Relaxed structures from a DFT study of Co(iPr-dad)2 adsorbed on Co/Si-terminated CoSi(100) precovered with 14.1 Si per nm²

They can include metastable forms and reference structures, such as a clean host or a free molecule. Learned potentials proposed many of the starting structures, and made any amorphous part.

A slab (C16Co65H32N4Si86, net moment 0.2 μB), relaxed in rev-vdW-DF2 with the first 64 atoms held:
203
Lattice="12.4992 0 0 0 12.4992 0 0 0 32.5" pbc="T T F"
Co 0 2.219 6
Co 6.25 2.219 6
Co 3.125 5.344 6
Co 9.374 5.344 6
Co 0 8.469 6
Co 6.25 8.469 6
Co 3.125 11.594 6
Co 9.374 11.594 6
Si 0.983 0 6.055
Si 7.232 0 6.055
Si 4.107 3.125 6.055
Si 10.357 3.125 6.055
Si 0.983 6.25 6.055
Si 7.232 6.25 6.055
Si 4.107 9.374 6.055
Si 10.357 9.374 6.055
Si 4.687 0.58 6.874
Si 10.937 0.58 6.874
Co 2.468 1.562 6.929
Co 8.718 1.562 6.929
Si 1.562 3.704 6.874
Si 7.812 3.704 6.874
Co 5.593 4.687 6.929
Co 11.842 4.687 6.929
Si 4.687 6.829 6.874
Si 10.937 6.829 6.874
Co 2.468 7.812 6.929
Co 8.718 7.812 6.929
Si 1.562 9.954 6.874
Si 7.812 9.954 6.874
Co 5.593 10.937 6.929
Co 11.842 10.937 6.929
Co 4.687 2.468 8.21
Co 10.937 2.468 8.21
Co 1.562 5.593 8.21
Co 7.812 5.593 8.21
Co 4.687 8.718 8.21
Co 10.937 8.718 8.21
Co 1.562 11.842 8.21
Co 7.812 11.842 8.21
Si 0.58 1.562 8.264
Si 6.829 1.562 8.264
Si 3.704 4.687 8.264
Si 9.954 4.687 8.264
Si 0.58 7.812 8.264
Si 6.829 7.812 8.264
Si 3.704 10.937 8.264
Si 9.954 10.937 8.264
Co 5.344 0 9.139
Co 11.594 0 9.139
Si 3.125 0.983 9.084
Si 9.374 0.983 9.084
Co 2.219 3.125 9.139
Co 8.469 3.125 9.139
Si 0 4.107 9.084
Si 6.25 4.107 9.084
Co 5.344 6.25 9.139
Co 11.594 6.25 9.139
Si 3.125 7.232 9.084
Si 9.374 7.232 9.084
Co 2.219 9.374 9.139
Co 8.469 9.374 9.139
Si 0 10.357 9.084
Si 6.25 10.357 9.084
Co 0.011 2.218 10.416
Co 6.249 2.214 10.418
Co 3.116 5.333 10.432
Co 9.384 5.345 10.443
Co 0.02 8.46 10.421
Co 6.255 8.473 10.416
Co 3.108 11.58 10.427
Co 9.39 11.599 10.434
Si 7.246 0.008 10.488
Si 4.104 3.126 10.478
Si 10.361 3.149 10.482
Si 0.97 6.23 10.507
Si 7.25 6.244 10.492
Si 4.106 9.374 10.47
Si 10.375 9.397 10.477
Si 0.962 12.483 10.499
Si 4.685 0.569 11.268
Si 10.94 0.568 11.305
Co 2.457 1.53 11.332
Co 8.704 1.58 11.328
Si 1.568 3.675 11.301
Si 7.81 3.742 11.283
Co 5.602 4.699 11.327
Si 4.701 6.839 11.268
Si 10.951 6.814 11.309
Co 2.473 7.791 11.341
Co 8.73 7.828 11.318
Si 1.556 9.928 11.303
Si 7.836 10 11.261
Co 5.602 10.961 11.332
Co 11.84 4.694 11.411
Co 11.843 10.943 11.401
Co 4.678 2.392 12.593
Co 10.953 2.45 12.571
Co 4.714 8.716 12.624
Co 10.965 8.699 12.576
Si 3.687 10.942 12.648
Si 0.575 1.583 12.732
Si 6.8 1.578 12.726
Si 3.718 4.691 12.706
Co 1.542 5.501 12.7
Co 7.864 5.637 12.742
Si 0.587 7.837 12.75
Si 6.851 7.847 12.67
Co 1.532 11.764 12.693
Co 7.862 11.888 12.702
Si 10.003 4.689 12.876
Si 10.011 10.942 12.866
Si 3.116 7.067 13.423
Si 6.325 10.255 13.41
Si 3.12 0.838 13.469
Si 9.384 1.015 13.482
Co 8.387 3.137 13.474
Si 6.237 4.028 13.475
Co 5.369 6.299 13.543
Si 9.398 7.261 13.478
Co 8.429 9.385 13.464
Co 2.315 3.014 13.561
Si 12.497 3.916 13.617
Co 2.317 9.284 13.567
Si 12.483 10.158 13.647
Co 11.571 0.032 13.711
Co 11.586 6.29 13.742
Co 5.306 12.414 13.801
Si 4.359 3.479 14.896
Si 1.113 6.173 14.906
Si 4.334 10.329 14.933
Si 1.059 12.391 14.89
Si 7.281 0.082 14.952
Si 7.128 6.386 15.019
Si 4.81 7.898 15.049
Si 8.47 4.442 15.281
Si 8.536 10.626 15.336
Si 4.668 1.184 15.645
Si 10.859 1.294 15.601
Si 8.557 2.011 15.619
Si 1.851 3.963 15.61
Si 10.86 7.551 15.606
Si 8.543 8.244 15.622
Si 1.804 10.182 15.619
Si 2.341 1.647 15.732
Si 10.685 5.231 15.721
Si 2.485 7.918 15.717
Si 10.737 11.467 15.699
Si 12.04 3.355 15.967
Si 12.047 9.583 16.079
H 6.465 3.081 17.101
H 6.291 0.71 17.521
C 5.223 1.002 17.587
H 4.846 4.903 17.577
H 4.376 11.432 17.689
H 1.182 12.099 17.904
C 6.072 3.193 18.136
H 6.497 5.304 18.117
C 4.371 12.44 18.117
H 2.743 4.462 18.18
N 4.976 2.224 18.284
C 5.636 4.64 18.298
H 2.803 10.103 18.383
H 0.341 5.06 18.56
H 2.217 6.792 18.635
H 8.093 3.505 18.882
H 7.54 1.821 19.021
H 0.683 3.374 19.037
C 1.175 12.284 18.99
N 3.569 0.309 19.078
C 7.22 2.871 19.102
H 0.958 0.849 19.159
C 2.395 4.715 19.197
C 0.892 4.428 19.275
H 5.267 4.818 19.317
C 2.673 6.201 19.446
C 2.836 10.419 19.438
H 0.368 11.682 19.433
H 3.749 6.421 19.462
Co 3.739 2.11 19.627
C 2.524 11.905 19.608
H 3.827 10.164 19.846
H 2.08 9.827 19.974
H 6.897 3.061 20.138
N 3.121 3.805 20.103
H 0.514 4.638 20.288
H 2.229 6.546 20.392
H 2.466 12.133 20.683
C 3.073 4.035 21.424
H 4.453 12.407 21.359
N 3.737 1.846 21.454
H 6.404 1.388 21.704
H 2.688 4.965 21.846
C 4.384 0.698 22.12
C 3.499 2.951 22.186
C 5.813 1.033 22.56
H 6.303 0.14 22.975
H 2.506 12.472 22.968
C 3.54 0.172 23.286
H 5.817 1.815 23.333
H 3.658 2.981 23.265
H 3.974 11.736 23.669
H 3.507 0.89 24.118

A slab (C16Co65H32N4Si86, net moment 0.5 μB), relaxed in rev-vdW-DF2 with the first 64 atoms held:
203
Lattice="12.4992 0 0 0 12.4992 0 0 0 32.5" pbc="T T F"
Co 0 2.219 6
Co 6.25 2.219 6
Co 3.125 5.344 6
Co 9.374 5.344 6
Co 0 8.469 6
Co 6.25 8.469 6
Co 3.125 11.594 6
Co 9.374 11.594 6
Si 0.983 0 6.055
Si 7.232 0 6.055
Si 4.107 3.125 6.055
Si 10.357 3.125 6.055
Si 0.983 6.25 6.055
Si 7.232 6.25 6.055
Si 4.107 9.374 6.055
Si 10.357 9.374 6.055
Si 4.687 0.58 6.874
Si 10.937 0.58 6.874
Co 2.468 1.562 6.929
Co 8.718 1.562 6.929
Si 1.562 3.704 6.874
Si 7.812 3.704 6.874
Co 5.593 4.687 6.929
Co 11.842 4.687 6.929
Si 4.687 6.829 6.874
Si 10.937 6.829 6.874
Co 2.468 7.812 6.929
Co 8.718 7.812 6.929
Si 1.562 9.954 6.874
Si 7.812 9.954 6.874
Co 5.593 10.937 6.929
Co 11.842 10.937 6.929
Co 4.687 2.468 8.21
Co 10.937 2.468 8.21
Co 1.562 5.593 8.21
Co 7.812 5.593 8.21
Co 4.687 8.718 8.21
Co 10.937 8.718 8.21
Co 1.562 11.842 8.21
Co 7.812 11.842 8.21
Si 0.58 1.562 8.264
Si 6.829 1.562 8.264
Si 3.704 4.687 8.264
Si 9.954 4.687 8.264
Si 0.58 7.812 8.264
Si 6.829 7.812 8.264
Si 3.704 10.937 8.264
Si 9.954 10.937 8.264
Co 5.344 0 9.139
Co 11.594 0 9.139
Si 3.125 0.983 9.084
Si 9.374 0.983 9.084
Co 2.219 3.125 9.139
Co 8.469 3.125 9.139
Si 0 4.107 9.084
Si 6.25 4.107 9.084
Co 5.344 6.25 9.139
Co 11.594 6.25 9.139
Si 3.125 7.232 9.084
Si 9.374 7.232 9.084
Co 2.219 9.374 9.139
Co 8.469 9.374 9.139
Si 0 10.357 9.084
Si 6.25 10.357 9.084
Co 0.019 2.216 10.426
Co 6.258 2.213 10.423
Co 3.107 5.338 10.433
Co 9.389 5.344 10.445
Co 0.008 8.459 10.427
Co 6.246 8.46 10.426
Co 3.12 11.584 10.427
Co 9.382 11.591 10.439
Si 0.973 0.003 10.481
Si 4.109 3.119 10.464
Si 10.371 3.148 10.488
Si 0.958 6.237 10.508
Si 7.252 6.247 10.489
Si 4.104 9.367 10.47
Si 10.366 9.39 10.482
Si 7.252 12.496 10.489
Si 4.698 0.569 11.267
Si 10.943 0.573 11.298
Co 2.47 1.565 11.334
Co 8.732 1.574 11.329
Si 1.554 3.692 11.301
Si 7.833 3.743 11.271
Co 5.601 4.694 11.325
Si 4.688 6.821 11.271
Si 10.943 6.823 11.317
Co 8.731 7.829 11.328
Si 1.55 9.947 11.285
Si 7.822 9.993 11.271
Co 5.603 10.943 11.33
Co 11.835 4.696 11.418
Co 2.45 7.809 11.352
Co 11.838 10.957 11.37
Co 4.709 2.393 12.617
Co 10.967 2.434 12.599
Si 3.687 4.67 12.641
Co 4.68 8.639 12.64
Co 10.957 8.72 12.624
Co 1.546 11.803 12.648
Si 6.842 1.559 12.685
Co 1.519 5.512 12.707
Co 7.846 5.634 12.731
Si 6.826 7.814 12.68
Si 3.691 10.922 12.653
Co 7.859 11.884 12.744
Si 0.589 1.596 12.751
Si 0.566 7.842 12.758
Si 9.997 10.929 12.839
Si 10.001 4.689 12.885
Si 3.085 0.832 13.424
Si 6.293 3.976 13.409
Si 3.062 7.078 13.437
Si 6.28 10.232 13.424
Si 9.396 0.998 13.497
Co 8.408 3.122 13.479
Si 9.369 7.258 13.493
Co 8.392 9.375 13.477
Si 12.493 10.243 13.526
Co 2.33 3.054 13.593
Si 12.488 3.923 13.649
Co 2.256 9.32 13.586
Co 5.314 6.18 13.694
Co 11.565 6.306 13.737
Co 5.325 12.454 13.689
Co 11.596 12.49 13.743
Si 1.082 6.19 14.928
Si 1.123 12.429 14.905
Si 7.205 0.111 15.01
Si 4.749 1.77 15.003
Si 4.313 4.223 14.989
Si 7.208 6.349 14.999
Si 4.759 7.993 15.013
Si 4.314 10.459 15.002
Si 8.484 4.385 15.329
Si 8.493 10.656 15.312
Si 10.871 1.245 15.628
Si 8.556 1.988 15.646
Si 10.848 7.558 15.582
Si 1.645 10.176 15.638
Si 2.457 1.716 15.719
Si 1.786 3.979 15.666
Si 10.68 5.228 15.702
Si 2.447 7.957 15.712
Si 8.522 8.254 15.653
Si 10.732 11.398 15.68
Si 12.008 3.339 16.018
Si 11.998 9.528 16.398
H 5.427 6.942 17.661
H 12.374 6.891 17.707
H 2.899 12.168 17.758
H 3.933 8.955 17.985
H 6.339 9.289 18.028
H 3.815 6.505 18.278
C 12.019 9.481 18.416
H 12.045 11.711 18.437
H 0.791 1.009 18.469
C 4.746 7.036 18.523
H 10.935 9.405 18.644
C 12.372 7.08 18.807
H 10.198 7.452 18.783
C 4.485 8.514 18.834
C 0.06 10.799 18.757
C 3.166 12.119 18.826
N 0.333 8.459 19
C 5.809 9.272 18.993
H 3.777 11.224 18.987
H 3.764 0.511 19.07
H 10.668 5.776 19.08
H 1.867 6.259 19.059
H 0.548 5.063 19.189
C 10.94 6.82 19.294
H 5.649 10.31 19.316
C 0.848 6.093 19.435
H 5.22 6.536 19.382
N 1.19 10.807 19.403
C 1.061 0.83 19.523
H 6.47 8.782 19.725
C 1.906 12.068 19.69
H 1.646 1.7 19.856
N 3.592 8.654 20
Co 1.767 9.056 19.954
H 0.138 0.79 20.121
H 10.861 6.985 20.379
H 0.868 6.203 20.532
H 2.221 11.986 20.743
C 4.077 8.38 21.222
H 5.102 8.045 21.388
H 11.684 8.915 21.511
N 1.934 8.948 21.791
H 0.277 11.192 21.916
C 3.14 8.562 22.237
H 12.223 7.498 22.444
C 12.083 8.587 22.481
C 0.902 9.297 22.777
C 0.703 10.813 22.856
H 1.657 11.327 23.044
H 3.335 8.416 23.302
H 11.344 8.819 23.262
H 0.008 11.061 23.671
H 1.273 8.947 23.759

A slab (C16Co65H32N4Si86), relaxed in rev-vdW-DF2 with the first 64 atoms held:
203
Lattice="12.4992 0 0 0 12.4992 0 0 0 32.5" pbc="T T F"
Co 0 2.219 6
Co 6.25 2.219 6
Co 3.125 5.344 6
Co 9.374 5.344 6
Co 0 8.469 6
Co 6.25 8.469 6
Co 3.125 11.594 6
Co 9.374 11.594 6
Si 0.983 0 6.055
Si 7.232 0 6.055
Si 4.107 3.125 6.055
Si 10.357 3.125 6.055
Si 0.983 6.25 6.055
Si 7.232 6.25 6.055
Si 4.107 9.374 6.055
Si 10.357 9.374 6.055
Si 4.687 0.58 6.874
Si 10.937 0.58 6.874
Co 2.468 1.562 6.929
Co 8.718 1.562 6.929
Si 1.562 3.704 6.874
Si 7.812 3.704 6.874
Co 5.593 4.687 6.929
Co 11.842 4.687 6.929
Si 4.687 6.829 6.874
Si 10.937 6.829 6.874
Co 2.468 7.812 6.929
Co 8.718 7.812 6.929
Si 1.562 9.954 6.874
Si 7.812 9.954 6.874
Co 5.593 10.937 6.929
Co 11.842 10.937 6.929
Co 4.687 2.468 8.21
Co 10.937 2.468 8.21
Co 1.562 5.593 8.21
Co 7.812 5.593 8.21
Co 4.687 8.718 8.21
Co 10.937 8.718 8.21
Co 1.562 11.842 8.21
Co 7.812 11.842 8.21
Si 0.58 1.562 8.264
Si 6.829 1.562 8.264
Si 3.704 4.687 8.264
Si 9.954 4.687 8.264
Si 0.58 7.812 8.264
Si 6.829 7.812 8.264
Si 3.704 10.937 8.264
Si 9.954 10.937 8.264
Co 5.344 0 9.139
Co 11.594 0 9.139
Si 3.125 0.983 9.084
Si 9.374 0.983 9.084
Co 2.219 3.125 9.139
Co 8.469 3.125 9.139
Si 0 4.107 9.084
Si 6.25 4.107 9.084
Co 5.344 6.25 9.139
Co 11.594 6.25 9.139
Si 3.125 7.232 9.084
Si 9.374 7.232 9.084
Co 2.219 9.374 9.139
Co 8.469 9.374 9.139
Si 0 10.357 9.084
Si 6.25 10.357 9.084
Co 0.008 2.208 10.427
Co 6.246 2.21 10.427
Co 3.12 5.334 10.427
Co 9.382 5.341 10.438
Co 0.02 8.466 10.425
Co 6.257 8.463 10.423
Co 3.107 11.588 10.434
Co 9.389 11.594 10.445
Si 4.104 3.117 10.47
Si 10.367 3.14 10.482
Si 7.252 6.247 10.488
Si 0.973 6.251 10.482
Si 4.109 9.369 10.465
Si 10.371 9.398 10.487
Si 0.959 12.487 10.508
Si 7.252 12.496 10.49
Si 4.688 0.573 11.272
Si 10.943 0.573 11.318
Co 8.731 1.579 11.329
Si 1.548 3.697 11.286
Si 7.823 3.743 11.271
Co 5.604 4.693 11.328
Si 4.698 6.819 11.267
Si 10.943 6.822 11.299
Co 2.471 7.813 11.335
Co 8.732 7.824 11.327
Si 1.556 9.941 11.301
Si 7.833 9.994 11.272
Co 5.601 10.945 11.326
Co 2.45 1.559 11.35
Co 11.839 4.707 11.371
Co 11.835 10.946 11.418
Co 4.68 2.393 12.641
Co 10.957 2.471 12.622
Si 3.69 4.673 12.649
Co 1.545 5.552 12.649
Co 4.71 8.641 12.619
Co 10.967 8.685 12.595
Si 3.689 10.92 12.643
Si 6.826 1.563 12.683
Co 7.861 5.634 12.74
Si 0.589 7.845 12.75
Si 6.843 7.809 12.684
Co 1.52 11.762 12.707
Co 7.847 11.884 12.734
Si 0.565 1.592 12.76
Si 9.997 4.681 12.839
Si 10.002 10.941 12.885
Si 3.061 0.828 13.435
Si 6.283 3.983 13.42
Si 3.085 7.08 13.427
Si 6.294 10.227 13.411
Si 9.374 1.01 13.498
Co 8.394 3.124 13.477
Si 12.49 3.992 13.533
Si 9.397 7.249 13.496
Co 8.41 9.372 13.478
Co 2.257 3.067 13.582
Co 2.333 9.302 13.594
Si 12.49 10.173 13.641
Co 11.563 0.056 13.744
Co 5.328 6.199 13.688
Co 11.595 6.243 13.738
Co 5.314 12.436 13.699
Si 1.121 6.183 14.905
Si 1.082 12.437 14.93
Si 7.209 0.103 15.003
Si 4.745 1.741 15.02
Si 4.307 4.198 14.993
Si 7.211 6.354 15.006
Si 4.754 8.014 15.004
Si 4.316 10.466 14.987
Si 8.499 4.399 15.316
Si 8.482 10.636 15.328
Si 10.856 1.302 15.605
Si 1.632 3.929 15.629
Si 10.864 7.484 15.632
Si 8.553 8.236 15.643
Si 2.436 1.715 15.714
Si 8.53 2.001 15.659
Si 10.741 5.139 15.674
Si 2.463 7.958 15.731
Si 1.781 10.22 15.663
Si 10.679 11.472 15.713
Si 12.004 9.578 15.995
Si 12.001 3.274 16.417
H 5.407 0.775 17.775
H 3.145 5.561 17.762
H 2.928 0.64 18.148
H 0.961 12.151 18.127
H 11.316 0.903 18.208
H 4.723 2.323 18.348
H 4.208 11.092 18.323
C 12.024 3.254 18.431
H 12.269 5.477 18.379
H 1.18 7.135 18.419
C 4.92 1.277 18.628
H 10.94 3.243 18.671
C 0.166 4.528 18.753
C 3.393 5.5 18.834
C 3.621 0.556 19.002
N 0.276 2.175 18.989
H 3.896 4.539 19.017
C 0.353 12.182 19.044
C 11.994 0.936 19.09
H 4.088 6.318 19.075
H 12.21 11.288 19.052
C 3.88 11.567 19.262
N 1.271 4.431 19.438
H 5.624 1.27 19.476
C 1.425 6.955 19.479
H 2.974 11.05 19.607
C 2.126 5.614 19.687
H 2.1 7.765 19.793
Co 1.76 2.673 19.937
H 1.023 12.146 19.915
H 4.677 11.413 20.005
N 2.963 1.258 20.12
H 0.5 7.03 20.072
H 10.431 0.079 20.342
C 11.115 0.941 20.348
H 10.509 1.857 20.417
H 2.432 5.536 20.741
H 11.751 0.877 21.245
C 3.462 1.099 21.358
H 4.207 0.34 21.599
N 2.222 2.992 21.696
H 0.978 4.63 21.917
C 2.98 2.036 22.267
C 1.49 3.918 22.581
H 12.227 2.652 22.714
H 3.237 5.189 22.905
H 3.165 2.002 23.341
C 0.409 3.19 23.387
C 2.441 4.706 23.489
H 12.32 3.91 23.976
H 1.883 5.485 24.029
H 0.856 2.463 24.082
H 2.916 4.056 24.238

A slab (C16Co65H32N4Si86, net moment 0.4 μB), relaxed in rev-vdW-DF2 with the first 64 atoms held:
203
Lattice="12.4992 0 0 0 12.4992 0 0 0 32.5" pbc="T T F"
Co 0 2.219 6
Co 6.25 2.219 6
Co 3.125 5.344 6
Co 9.374 5.344 6
Co 0 8.469 6
Co 6.25 8.469 6
Co 3.125 11.594 6
Co 9.374 11.594 6
Si 0.983 0 6.055
Si 7.232 0 6.055
Si 4.107 3.125 6.055
Si 10.357 3.125 6.055
Si 0.983 6.25 6.055
Si 7.232 6.25 6.055
Si 4.107 9.374 6.055
Si 10.357 9.374 6.055
Si 4.687 0.58 6.874
Si 10.937 0.58 6.874
Co 2.468 1.562 6.929
Co 8.718 1.562 6.929
Si 1.562 3.704 6.874
Si 7.812 3.704 6.874
Co 5.593 4.687 6.929
Co 11.842 4.687 6.929
Si 4.687 6.829 6.874
Si 10.937 6.829 6.874
Co 2.468 7.812 6.929
Co 8.718 7.812 6.929
Si 1.562 9.954 6.874
Si 7.812 9.954 6.874
Co 5.593 10.937 6.929
Co 11.842 10.937 6.929
Co 4.687 2.468 8.21
Co 10.937 2.468 8.21
Co 1.562 5.593 8.21
Co 7.812 5.593 8.21
Co 4.687 8.718 8.21
Co 10.937 8.718 8.21
Co 1.562 11.842 8.21
Co 7.812 11.842 8.21
Si 0.58 1.562 8.264
Si 6.829 1.562 8.264
Si 3.704 4.687 8.264
Si 9.954 4.687 8.264
Si 0.58 7.812 8.264
Si 6.829 7.812 8.264
Si 3.704 10.937 8.264
Si 9.954 10.937 8.264
Co 5.344 0 9.139
Co 11.594 0 9.139
Si 3.125 0.983 9.084
Si 9.374 0.983 9.084
Co 2.219 3.125 9.139
Co 8.469 3.125 9.139
Si 0 4.107 9.084
Si 6.25 4.107 9.084
Co 5.344 6.25 9.139
Co 11.594 6.25 9.139
Si 3.125 7.232 9.084
Si 9.374 7.232 9.084
Co 2.219 9.374 9.139
Co 8.469 9.374 9.139
Si 0 10.357 9.084
Si 6.25 10.357 9.084
Co 0.018 2.216 10.426
Co 6.257 2.214 10.423
Co 3.107 5.339 10.432
Co 9.389 5.344 10.445
Co 0.009 8.457 10.427
Co 6.243 8.459 10.429
Co 3.12 11.582 10.425
Co 9.382 11.591 10.438
Si 0.973 0.002 10.479
Si 4.109 3.119 10.464
Si 10.371 3.148 10.489
Si 0.959 6.238 10.508
Si 7.251 6.247 10.489
Si 4.104 9.364 10.475
Si 10.366 9.389 10.481
Si 7.252 12.497 10.488
Si 4.698 0.57 11.268
Si 10.943 0.572 11.299
Co 2.471 1.562 11.332
Co 8.732 1.575 11.328
Si 1.555 3.691 11.3
Si 7.833 3.745 11.271
Co 5.601 4.695 11.323
Si 4.687 6.824 11.276
Si 10.943 6.822 11.316
Co 8.729 7.829 11.328
Si 1.549 9.943 11.286
Si 7.823 9.992 11.269
Co 5.606 10.943 11.326
Co 11.834 4.696 11.42
Co 2.454 7.805 11.354
Co 11.838 10.955 11.368
Co 4.707 2.398 12.618
Co 10.965 2.434 12.599
Si 3.685 4.668 12.639
Co 10.955 8.719 12.619
Si 3.687 10.923 12.646
Co 1.546 11.803 12.643
Si 0.589 1.595 12.748
Si 6.841 1.562 12.682
Co 1.52 5.511 12.707
Co 7.847 5.637 12.735
Si 6.825 7.813 12.684
Co 4.681 8.648 12.66
Co 7.861 11.884 12.74
Si 0.564 7.838 12.761
Si 9.998 10.928 12.839
Si 10.001 4.692 12.884
Si 3.086 0.828 13.426
Si 6.294 3.976 13.406
Si 3.064 7.077 13.444
Si 6.289 10.235 13.417
Si 9.391 1.001 13.494
Co 8.408 3.126 13.48
Si 9.372 7.259 13.495
Co 8.396 9.374 13.476
Si 12.496 10.24 13.524
Co 2.329 3.045 13.588
Si 12.487 3.922 13.643
Co 2.244 9.315 13.588
Co 5.316 6.169 13.685
Co 11.56 6.306 13.744
Co 5.33 12.457 13.671
Co 11.6 12.489 13.736
Si 1.077 6.18 14.926
Si 1.13 12.418 14.899
Si 7.2 0.115 15.004
Si 4.754 1.748 15.009
Si 4.314 4.195 14.978
Si 7.201 6.349 15.007
Si 4.322 10.387 14.954
Si 4.77 7.931 15.056
Si 8.495 4.395 15.326
Si 8.476 10.649 15.317
Si 10.859 1.249 15.608
Si 8.549 1.993 15.645
Si 1.783 3.959 15.648
Si 10.852 7.573 15.588
Si 2.461 1.694 15.743
Si 10.691 5.242 15.733
Si 2.441 7.944 15.716
Si 8.52 8.252 15.654
Si 1.638 10.168 15.65
Si 10.714 11.403 15.653
Si 12.006 3.334 16.005
Si 11.983 9.55 16.396
H 4.888 12.042 17.768
H 3.164 11.616 17.928
H 12.053 12.04 17.874
H 5.604 9.596 17.957
H 1.297 5.671 18.096
H 3.894 9.114 18.057
H 12.36 7.191 18.245
C 12.014 9.383 18.402
C 4.079 11.858 18.493
H 10.933 9.275 18.632
C 0.237 8.134 18.656
C 4.766 9.426 18.652
H 9.944 11.156 18.799
H 3.066 7.205 18.908
C 12.047 11.784 18.957
H 3.904 0.284 19.063
N 0.172 10.464 19.072
C 1.554 5.709 19.165
H 1.417 0.335 19.299
H 10.182 0.343 19.279
H 5.042 8.609 19.335
H 2.269 4.895 19.353
N 1.329 8.223 19.359
C 4.452 10.703 19.425
C 10.579 11.823 19.402
H 12.456 1.344 19.468
C 2.194 7.036 19.566
C 0.38 0.347 19.665
H 0.643 5.505 19.752
H 5.357 10.998 19.989
Co 1.591 9.988 20.101
N 3.385 10.472 20.413
H 10.48 11.537 20.461
H 0.403 0.183 20.753
C 2.691 7 21.01
H 3.435 6.199 21.124
H 11.395 9.362 21.212
H 3.151 7.955 21.294
H 1.86 6.795 21.703
C 3.649 10.794 21.688
H 12.334 7.957 21.769
N 1.463 10.169 21.935
H 4.626 11.178 21.993
C 11.837 8.88 22.095
H 11.665 11.631 22.413
C 2.579 10.588 22.554
H 11.025 8.613 22.788
C 0.312 9.822 22.792
C 12.101 11.094 23.267
H 2.622 10.716 23.638
H 0.719 9.3 23.68
H 0.299 11.773 23.778
H 11.29 10.839 23.965
